Computed values

formula	symmetry	case	theory	work function [eV]
ZrOsSi	No. 62	(101) surface	r2SCAN	3.57
hexagonal iron monogermanide	No. 191	(0001) surface	r2SCAN	5.05
Y5Ag2Bi	I4/mcm	(001) surface	r2SCAN	3.57
SrIr4B4	No. 86	(100) surface	r2SCAN	3.10
ZrTiAs2	P63mc	(10-10) surface	r2SCAN	4.21
Gd3Pt	Pnma	(010) surface	r2SCAN	2.63
Fe3Co4Ge	No. 166	(01-18) surface	r2SCAN	4.81
La3Cu2	R-3	(10-11) surface	r2SCAN	3.01
Fe3Al8	No. 15	(20-1) surface	r2SCAN+rVV10	4.37
Ta2Au	No. 136	(001) surface	r2SCAN	4.27
FePd7	No. 139	(116) surface	r2SCAN	4.91
NaBa3O	P63/mmc	(10-10) surface	r2SCAN	2.71